{"compound": "CoNi3Cu4", "space_group": "Cmm2", "system": "neutral Ni-on-Cu antisite (site 3 of 3), 32-atom cell", "method": "optPBE-vdW", "density of states within about 0.4 eV of the Fermi level [states/eV per atom]": 1.115, "spin polarisation near the Fermi level [%]": -51.46, "net spin moment of the cell [μB]": 10.87, "largest spin moment on one atom [μB]": 1.572}
{"compound": "CaCu6As2", "space_group": "P4/mmm", "system": "neutral Cu vacancy (14-fold site), 36-atom cell", "method": "r2SCAN meta-GGA", "density of states within about 0.4 eV of the Fermi level [states/eV per atom]": 0.323}
{"compound": "AgIrSc2", "space_group": "P4/mmm", "method": "HSE12s", "density of states within about 0.4 eV of the Fermi level [states/eV per atom]": 0.460}
{"compound": "VMnTlCl6", "space_group": "P312", "system": "neutral vacancy on the Cl sublattice, 27-atom cell", "method": "HSE06 hybrid DFT", "density of states within about 0.4 eV of the Fermi level [states/eV per atom]": 0.184, "spin polarisation near the Fermi level [%]": 100, "net spin moment of the cell [μB]": 22, "largest spin moment on one atom [μB]": 4.591}
{"compound": "ZrMnRh2", "space_group": "Fm-3m", "system": "neutral Rh-on-Zr antisite, 32-atom cell", "method": "r2SCAN meta-GGA", "density of states within about 0.4 eV of the Fermi level [states/eV per atom]": 0.382, "spin polarisation near the Fermi level [%]": -4.22, "net spin moment of the cell [μB]": 40.97, "largest spin moment on one atom [μB]": 4.195}
{"compound": "CuO", "space_group": "P42/mmc", "system": "Si substituting for O, 1 in 16", "method": "r2SCAN+rVV10", "density of states within about 0.4 eV of the Fermi level [states/eV per atom]": 0.506}
{"compound": "Cr3Mo4", "space_group": "Cmmm", "method": "r2SCAN+SOC", "density of states within about 0.4 eV of the Fermi level [states/eV per atom]": 0.886}
{"compound": "Cu2Mg2Ca", "space_group": "I4/mmm", "system": "neutral Ca-on-Mg antisite, 25-atom cell", "method": "r2SCAN+D3(BJ)", "density of states within about 0.4 eV of the Fermi level [states/eV per atom]": 0.450}